First-principles data

We ran PBEsol on r2SCAN geometries on the antiphase boundary on (110) in GaP (space group F-43m) (after sliding sideways from the ideal structure, with 2×10²⁰ free holes per cm³) (remark: not checked against measurements) and found that its planar fault energy is 472 mJ/m².
We ran LDA on r2SCAN geometries on the coherent twin boundary on (111) in Cu3Au (space group Pm-3m) (remark: not checked against measurements) and found that its planar fault energy is 39.5 mJ/m².
When the intrinsic stacking fault on (111) in GaSb (space group F-43m) (with 2×10²⁰ free holes per cm³) is calculated with HSE06 on r2SCAN geometries (remark: not checked against measurements), the planar fault energy is 41.5 mJ/m².
We ran HSE06 on r2SCAN geometries on the I2 stacking fault on (0001) in AlN (space group P63mc) (under 2% compressive biaxial strain in the plane) (remark: not checked against measurements) and found that its planar fault energy is 174 mJ/m².
When the (111) CTB in cubic Si (space group Fd-3m) (compressed by 3% perpendicular to the plane, with the work term for that constant stress included) is calculated with LDA on r2SCAN geometries (remark: not checked against measurements), the planar fault energy is 18.4 mJ/m².
We ran PBEsol on r2SCAN geometries on the intrinsic-type stacking fault on the (111) plane of cubic InP (space group F-43m) (2×10²⁰ e⁻/cm³ in the conduction band) (remark: not checked against measurements) and found that its planar fault energy is 21.1 mJ/m².
When the I2 stacking fault on (0001) in InAs (space group P63mc) is calculated with r2SCAN, the planar fault energy is -29.7 mJ/m² and the unrelaxed fault energy is -29.1 mJ/m².
When the ISF on (111) in a chemically disordered fcc Cu0.25Au0.75 alloy (solute atoms not allowed to segregate) is calculated with PBEsol on r2SCAN geometries (remark: the same calculation in r2SCAN missed its lab check), the fault energy per unit area is 47.9 mJ/m².
We ran r2SCAN on the ISF on (111) in a chemically disordered fcc Cu0.917Mg0.083 alloy (solute atoms not allowed to segregate) (remark: this method missed its lab check) and found that its fault energy per unit area is 29.2 mJ/m².
We ran r2SCAN on the ISF on (111) in a chemically disordered fcc Cu0.917Al0.083 alloy (solute atoms not allowed to segregate) (remark: this method missed its lab check) and found that its fault energy per unit area is 5.4 mJ/m².
When the (111) nanotwin three interplanar spacings thick in cubic Ru (space group Fm-3m) (both interfaces combined) is calculated with r2SCAN (remark: not checked against measurements), the planar fault energy is -548 mJ/m² and the unrelaxed fault energy is -383 mJ/m².
When the deformation-type intrinsic stacking fault (I2) on (0001) in hexagonal GaN (space group P6_3mc) is calculated with HSE06 on r2SCAN geometries (remark: the same calculation in r2SCAN missed its lab check), the planar fault energy is 70.9 mJ/m².